Compound & Symmetry & Method & Result \\
\hline
Ca2AlNbO6 & P21/c & G0W0 with spin-orbit coupling & calculated band gap 5.7 eV \\
TaSiP & P4/nmm & r²SCAN & volume 15 Å³/atom \\
hafnium sulfide Hf2S & P6_3/mmc & r2SCAN+rVV10 & volume 19 Å³/atom \\
calcium zirconium oxide Ca3Zr2O7 & Cmc2_1 & r²SCAN & bulk modulus 144 GPa \\